DFT results

Crystal  Case  Theory  Remark  Ga 1s BE shift (initial state only) vs. mean Ga BE of the defect-free film [eV]  Initial-state Ga 1s core-level binding energy shift relative to the same atom in the defect-free structure [eV]
underdense amorphous InGaZnO4 of density 4.75 g/cm³  Ga atom (with a share of the trapped electrons; neighbours O at 1.87, 1.89 and 1.94 Å; nearest metal Ga at 2.42 Å; 3.14 Å from the defect) at interstitial H (charge -1; as a hydroxyl; nearest metals Ga at 2.4 Å, Zn at 2.6 Å, In at 2.6 Å, Ga at 3.0 Å and Ga at 3.1 Å)  r²SCAN  not checked against measurements; a learned potential made the glass; metals trap two of the electrons, and in HSE06 such forms are almost never as stable as charge +1; includes a lasting rearrangement of the glass; without the cell's charged background, about 0.2 eV higher per unit of positive charge; with the core hole its sign may differ  -0.05  0.27